elemental silicon (Si), In substitutional (In$_{Si}$), charge 0, spin 1/2, about Cs symmetry, nucleus: Si with 4 Si at 2.35 to 2.36 Å, 3.72 Å from the atom with the most spin | HSE (remark: the cell is far too small for this state) | site spin magnetisation (Voronoi-cell integration): 0.026 electrons | net s-electron spin within the atom's projector augmented-wave sphere: 0.001 electrons | atomic p spin population ρ$_p$ (PAW sphere): 0.012 electrons | integrated d spin density inside the atomic PAW sphere: 0.001 electrons